Calculated properties

compound & method & remark & result \\
\hline
non-crystalline Al-Si-Zr-O (cation ratio Al:Si:Zr = 67:27:6) & r2SCAN+rVV10 & a learned potential made the glass; this method failed its lab check; its conductivities tend to be low & harmonic (Allen-Feldman) thermal conductivity at 100 K 0.475 W/m·K; harmonic (Allen-Feldman) thermal conductivity at 150 K 0.731 W/m·K; harmonic (Allen-Feldman) thermal conductivity at 200 K 0.926 W/m·K; harmonic (Allen-Feldman) thermal conductivity at 250 K 1.07 W/m·K; harmonic (Allen-Feldman) thermal conductivity at 400 K 1.32 W/m·K; harmonic (Allen-Feldman) thermal conductivity at 500 K 1.40 W/m·K \\
non-crystalline arsenic-selenium (37 at.% As and 63 at.% Se) & r2SCAN+rVV10 & a learned potential made the glass; this method failed its lab check; its conductivities tend to be low & AF thermal conductivity at room temperature 0.148 W/m·K; thermal diffusivity α at room temperature 0.111 mm²/s \\